DFT results

Crystal & Space group & Case & lab value & Method & Remark & Result \\
\hline
ZnGa$_{3}$N$_{4}$ & No. 215 & - & - & r2SCAN & - & density of states N(E) averaged over approximately E$_{F}$ ± 0.4 eV 0.443 states/eV per atom; highest zone-center phonon frequency of the computed cell 671.8 1/cm; energy of mixing ΔE$_{mix}$ (reference states: ZnN and GaN, both in space group F$\bar{4}$3m) 21.13 meV atom⁻¹ \\
Hf$_{4}$GaSi & No. 97 & - & - & LDA (VWN) & - & density of states N(E) averaged over approximately E$_{F}$ ± 0.4 eV 0.827 states/eV per atom \\
Zr$_{2}$MnB$_{4}$ & No. 71 & - & - & WC & - & density of states N(E) averaged over approximately E$_{F}$ ± 0.4 eV 0.510 states/eV per atom; spin polarisation near the Fermi level 11.49 %; maximum local spin moment 2.349 μ_B \\
Mn3CuN & P-4m2 & on the lattice of Mn3GaN & unstrained Mn3CuN (tetragonal, P4/mmm): ordered moment = 1.12 μB (for Mn, Mn III site, approximate) & optB88-vdW & - & density of states N(E) averaged over approximately E$_{F}$ ± 0.4 eV 0.911 states/eV per atom; maximum local spin moment 2.304 μ_B \\
Nb$_{2}$Mo$_{3}$ & No. 69 & - & - & optB86b-vdW & - & density of states N(E) averaged over approximately E$_{F}$ ± 0.4 eV 0.571 states/eV per atom \\
W$_{2}$Zr$_{2}$S$_{7}$Se & No. 156 & - & - & rVV10 & - & density of states N(E) averaged over approximately E$_{F}$ ± 0.4 eV 0.289 states/eV per atom; isotropic shear modulus μ (Hill approximation) 21.31 GPa; Hill-averaged Young's modulus 55.93 GPa; elastic stiffness coefficient c$_{11}$ 150.4 GPa; elastic stiffness coefficient c$_{12}$ 65.32 GPa; elastic stiffness coefficient c$_{13}$ 11.25 GPa \\
Hf$_{2}$Ti$_{3}$ZrN$_{6}$ & No. 164 & - & - & PBEsol & - & density of states N(E) averaged over approximately E$_{F}$ ± 0.4 eV 0.380 states/eV per atom; isotropic shear modulus μ (Hill approximation) 179.6 GPa; Hill-averaged Young's modulus 443.3 GPa; elastic stiffness coefficient c$_{11}$ 497.4 GPa; elastic stiffness coefficient c$_{12}$ 142.2 GPa; elastic stiffness coefficient c$_{13}$ 187.6 GPa \\
TaWPd$_{6}$ & No. 65 & - & - & r2SCAN & - & density of states N(E) averaged over approximately E$_{F}$ ± 0.4 eV 0.475 states/eV per atom; highest zone-center phonon frequency of the computed cell 238.2 1/cm; energy of mixing ΔE$_{mix}$ (reference states: TaPd$_{3}$ and WPd$_{3}$, both in space group I4/mmm) -5.953 meV atom⁻¹ \\
Sr$_{2}$PtAuZn$_{2}$Si$_{4}$ & No. 21 & - & - & vdW-DF & - & density of states N(E) averaged over approximately E$_{F}$ ± 0.4 eV 0.296 states/eV per atom; energy of mixing ΔE$_{mix}$ (reference states: SrAuZnSi$_{2}$ and SrPtZnSi$_{2}$, both in space group I$\bar{4}$m2) -5.347 meV atom⁻¹ \\
W$_{2}$TiMoTe$_{8}$ & No. 156 & - & - & OFR2 & - & density of states N(E) averaged over approximately E$_{F}$ ± 0.4 eV 0.265 states/eV per atom \\
ordered Al$_{0.25}$In$_{0.75}$Te$_{2}$ & No. 8 & - & - & optPBE-vdW & - & density of states N(E) averaged over approximately E$_{F}$ ± 0.4 eV 0.248 states/eV per atom \\
Hf$_{2}$WPd & No. 65 & - & - & r2SCAN & - & density of states N(E) averaged over approximately E$_{F}$ ± 0.4 eV 0.659 states/eV per atom \\
Pt$_{10}$GaSn & No. 2 & - & - & PBEsol & - & density of states N(E) averaged over approximately E$_{F}$ ± 0.4 eV 0.844 states/eV per atom; isotropic shear modulus μ (Hill approximation) 53.34 GPa; Hill-averaged Young's modulus 149.5 GPa; highest zone-center phonon frequency of the computed cell 190.8 1/cm; energy of mixing ΔE$_{mix}$ (reference states: Pt$_{5}$Sn and Pt$_{5}$Ga, both in space group C2/m) 4.149 meV atom⁻¹; VRH Poisson's ratio 0.401 \\
InB$_{6}$P$_{7}$ & No. 44 & - & - & r²SCAN+D3(BJ)-ATM & - & density of states N(E) averaged over approximately E$_{F}$ ± 0.4 eV 0.086 states/eV per atom \\
Ti$_{3}$C$_{2}$Ge & No. 194 & - & - & HISS+SOC & - & density of states N(E) averaged over approximately E$_{F}$ ± 0.4 eV 0.251 states/eV per atom \\
Mg$_{2}$Sn$_{4}$BiAs$_{3}$ & No. 8 & - & - & TASK & - & density of states N(E) averaged over approximately E$_{F}$ ± 0.4 eV 0.234 states/eV per atom \\
Pt4Au & I4/m & - & - & MS-B86bl & - & density of states N(E) averaged over approximately E$_{F}$ ± 0.4 eV 1.232 states/eV per atom \\
HfZr$_{2}$Nb$_{6}$Mo$_{3}$ & No. 65 & - & - & r2SCAN & - & density of states N(E) averaged over approximately E$_{F}$ ± 0.4 eV 1.119 states/eV per atom; isotropic shear modulus μ (Hill approximation) 43.10 GPa; Hill-averaged Young's modulus 118.4 GPa; highest zone-center phonon frequency of the computed cell 228.3 1/cm; energy of mixing ΔE$_{mix}$ (reference states: HfNb$_{2}$Mo and ZrNb$_{2}$Mo, both in space group P4/mmm) 0.726 meV atom⁻¹; VRH Poisson's ratio 0.374 \\
HfMo$_{3}$S$_{5}$Te$_{3}$ & No. 156 & - & - & rMGGAC & - & density of states N(E) averaged over approximately E$_{F}$ ± 0.4 eV 0.215 states/eV per atom; spin polarisation near the Fermi level 24.36 %; maximum local spin moment 0.338 μ_B \\
Mg3Zn2Sn & P4/mmm & - & - & PBEsol & doubtful & density of states N(E) averaged over approximately E$_{F}$ ± 0.4 eV 0.362 states/eV per atom \\
TaTiSi & I4/mmm & - & - & r2SCAN & - & density of states N(E) averaged over approximately E$_{F}$ ± 0.4 eV 0.572 states/eV per atom \\
In$_{2}$Al$_{4}$N$_{3}$As$_{3}$ & No. 156 & - & - & r²SCAN+rVV10+SOC & - & density of states N(E) averaged over approximately E$_{F}$ ± 0.4 eV 0.071 states/eV per atom \\
V$_{6}$Mo$_{3}$Ti$_{2}$Cr & No. 71 & - & - & r2SCAN & - & density of states N(E) averaged over approximately E$_{F}$ ± 0.4 eV 1.287 states/eV per atom; highest zone-center phonon frequency of the computed cell 286.5 1/cm; energy of mixing ΔE$_{mix}$ (reference states: V$_{2}$MoCr and V$_{2}$MoTi, both in space group Fm$\bar{3}$m) -2.901 meV atom⁻¹ \\
Ru$_{2}$NiAl$_{3}$ & No. 123 & - & - & WC & - & density of states N(E) averaged over approximately E$_{F}$ ± 0.4 eV 0.585 states/eV per atom \\
Y$_{6}$Ge$_{2}$Te$_{3}$Se & No. 5 & - & - & PBEsol & - & density of states N(E) averaged over approximately E$_{F}$ ± 0.4 eV 0.330 states/eV per atom; highest zone-center phonon frequency of the computed cell 212.4 1/cm; energy of mixing ΔE$_{mix}$ (reference states: Y$_{3}$GeTe$_{2}$ and Y$_{3}$GeSe$_{2}$, both in space group Immm) 10.56 meV atom⁻¹ \\
Co$_{2}$Al$_{3}$Si & No. 224 & - & - & PBEsol & - & density of states N(E) averaged over approximately E$_{F}$ ± 0.4 eV 0.622 states/eV per atom; isotropic shear modulus μ (Hill approximation) 55.04 GPa; Hill-averaged Young's modulus 146.0 GPa; highest zone-center phonon frequency of the computed cell 368.4 1/cm; energy of mixing ΔE$_{mix}$ (reference states: CoSi$_{2}$ and CoAl$_{2}$, both in space group Fm$\bar{3}$m) -9.201 meV atom⁻¹; VRH Poisson's ratio 0.326 \\
ZrRuSb & F-43m & - & - & HSE06 & - & density of states N(E) averaged over approximately E$_{F}$ ± 0.4 eV 0.943 states/eV per atom; highest zone-center phonon frequency of the computed cell 209.4 1/cm \\
SiTe$_{2}$ & No. 227 & - & - & WC+SOC & doubtful & density of states N(E) averaged over approximately E$_{F}$ ± 0.4 eV 0.593 states/eV per atom \\
Hf$_{3}$ZrTi$_{2}$Au$_{3}$Cu$_{3}$ & No. 35 & ε_[001] = +2.4%, uniaxial & - & HISS & - & density of states N(E) averaged over approximately E$_{F}$ ± 0.4 eV 0.411 states/eV per atom; E$_{strained}$ − E$_{unstrained}$ 4.055 meV atom⁻¹; uniaxial stress (+ tensile, − compressive) 2.864 GPa \\
Ba5In & P4/mmm & - & - & r2SCAN & - & density of states N(E) averaged over approximately E$_{F}$ ± 0.4 eV 1.391 states/eV per atom; highest zone-center phonon frequency of the computed cell 95.19 1/cm \\
Ta$_{2}$AgBr$_{12}$ & No. 2 & - & - & HSE06+D3(BJ) & - & density of states N(E) averaged over approximately E$_{F}$ ± 0.4 eV 0.198 states/eV per atom \\
Mo$_{2}$Ru$_{2}$CoIrSi$_{6}$ & No. 42 & - & - & PBEsol & - & density of states N(E) averaged over approximately E$_{F}$ ± 0.4 eV 0.452 states/eV per atom \\